Sc2NSe (R-3m) by DFT (r2SCAN) → ε″ (interband, 3 eV) 4.6, ε″ (interband, 5 eV) 9.5
hcp Ho (P63/mmc) by DFT (r2SCAN) → ε″ (interband, 3 eV) 13, ε″ (interband, 5 eV) 3.4